Simulation summary

LC-ωPBE-D3(BJ)/SMD//B3LYP-D4 with no outer waters gives the aqueous conversion of [GeF2(OH)2(H2O)2] (octahedral, singlet) to [GeF2(OH)2] (tetrahedral, singlet) (water gained or lost referenced to the liquid) (remark: not checked against measurements) a standard Gibbs energy change at 25 °C of -23.7 kJ/mol.
LC-ωPBE-D3(BJ)/SMD//B3LYP-D4 with no outer waters predicts that the aqueous conversion of [Cu(C3H10N2)(H2O)3]²⁺ (square pyramidal, doublet, ligand bound by 2 amine N) to [Cu(C3H10N2)(H2O)2]²⁺ (square planar, doublet, ligand bound by 2 amine N) (balanced by liquid water; ligand, in any protonation state: 1,3-diaminopropane) (remark: not checked against measurements; a structure keeps a stray imaginary mode) has a standard Gibbs energy change at 25 °C of 8.1 kJ/mol.
ωB97M-V/SMD//B3LYP-D4 with 12 explicit outer waters and a learned potential's vibrations gives the aqueous conversion of [Ti(NH2O)(OH)3(H2O)] (octahedral, singlet, ligand bound by 1 O on N and 1 amine N) to [Ti(NH2O)(OH)3] (trigonal bipyramidal, singlet, ligand bound by 1 O on N and 1 amine N) (balanced by liquid water; ligand, in any protonation state: hydroxylamine) (remark: not checked against measurements; unsure by about 10 kJ/mol) a standard Gibbs energy change at 25 °C of 9.0 kJ/mol.
ωB97M-V/SMD//B3LYP-D4 with 12 explicit outer waters and a learned potential's vibrations predicts that the aqueous conversion of [WO2(C3H3O4)(OH)(H2O)] (octahedral, singlet, ligand bound by 2 carboxyl O, protonated at carboxyl O) to [WO(C3H3O4)(OH)3(H2O)] (octahedral, singlet, ligand bound by 1 carboxyl O, protonated at carboxyl O) (balanced by liquid water; ligand, in any protonation state: malonate) (remark: not checked against measurements; unsure by about 10 kJ/mol) has a standard Gibbs energy change at 25 °C of 13.0 kJ/mol.
ωB97M-V/SMD//B3LYP-D4 with no outer waters gives the aqueous conversion of [Cu(C2O4)2(H2O)]²⁻ (square pyramidal, doublet, ligand bound by 4 carboxyl O) to [Cu(C2O4)2]²⁻ (square planar, doublet, ligand bound by 4 carboxyl O) (balanced by liquid water; ligand, in any protonation state: oxalate) (remark: not checked against measurements) a standard Gibbs energy change at 25 °C of 0.6 kJ/mol.
PBE0-D3(BJ)/SMD//B3LYP-D4 with no outer waters predicts that the aqueous conversion of [MnF3(H2O)3]⁻ (distorted octahedral, sextet) to [MnF3(H2O)2]⁻ (trigonal bipyramidal, sextet) (water gained or lost referenced to the liquid) (remark: not checked against measurements) has a standard Gibbs energy change at 25 °C of -15.9 kJ/mol.
r²SCAN-D4/SMD//B3LYP-D4 with no outer waters gives the aqueous conversion of [Ba(C2H6O7P2)(H2O)6] (distorted capped square antiprismatic, singlet, ligand bound by 1 alcohol OH and 2 phosphoryl O, protonated at coordinated alcohol O and phosphoryl O ×2) to [Ba(C2H6O7P2)(H2O)7] (capped square antiprismatic, singlet, ligand bound by 2 phosphoryl O, protonated at alcohol O and phosphoryl O ×2) (balanced by liquid water; ligand, in any protonation state: 1-hydroxyethane-1,1-diphosphonate) (remark: not checked against measurements) a standard Gibbs energy change at 25 °C of 15.1 kJ/mol.
ωB97M-V/SMD//B3LYP-D4 with 12 explicit outer waters and a learned potential's vibrations gives the aqueous conversion of [BiCl2(OH)(H2O)2] (square pyramidal, singlet) to [BiCl2(OH)(H2O)] (seesaw, singlet) (water gained or lost referenced to the liquid) (remark: not checked against measurements; unsure by about 10 kJ/mol) a standard Gibbs energy change at 25 °C of 16.0 kJ/mol.
r²SCAN-D4/SMD//B3LYP-D4 with no outer waters predicts that the aqueous conversion of [Ga(N2H5)(OH)(H2O)4]³⁺ (octahedral, singlet, ligand bound by 1 amine N, protonated at amine N) to [Ga(N2H4)(H2O)5]³⁺ (octahedral, singlet, ligand bound by 1 amine N) (balanced by liquid water; ligand, in any protonation state: hydrazine) (remark: not checked against measurements) has a standard Gibbs energy change at 25 °C of 7.3 kJ/mol.
LC-ωPBE-D3(BJ)/SMD//B3LYP-D4 with no outer waters gives the aqueous conversion of [Cu(C2H3O2)(OH)(H2O)3] (square pyramidal, doublet, ligand bound by 1 carboxyl O) to [Cu(C2H3O2)(OH)(H2O)2] (square pyramidal, doublet, ligand bound by 2 carboxyl O) (balanced by liquid water; ligand, in any protonation state: acetate) (remark: not checked against measurements) a standard Gibbs energy change at 25 °C of -0.7 kJ/mol.
LC-ωPBE-D3(BJ)/SMD//B3LYP-D4 with no outer waters predicts that the conversion of singlet octahedral [In(OH)₂(H₂O)₄]⁺ to singlet trigonal bipyramidal [In(OH)₂(H₂O)₃]⁺ in aqueous solution (water gained or lost referenced to the liquid) (remark: not checked against measurements) has a standard Gibbs energy change at 25 °C of 7.3 kJ/mol.
ωB97M-V/SMD//B3LYP-D4 with no outer waters predicts that the aqueous conversion of [Zn(NO2)(H2O)4]⁺ (distorted octahedral, singlet, ligand bound by 2 O) to [Zn(NO2)(H2O)5]⁺ (octahedral, singlet, ligand bound by 1 N) (balanced by liquid water; ligand, in any protonation state: nitrite) (remark: not checked against measurements) has a standard Gibbs energy change at 25 °C of 17.2 kJ/mol.